DFT results

Task: estimate the ωB97M-V//ωB97X-D3(BJ) result for gaseous MgF(OH) (name: fluoro(hydroxo)magnesium).
Answer: O 2p contribution to the orbital from which the electron is removed in vertical ionisation 98 % and RMS radius of the orbital vacated by vertical ionization 0.9 Å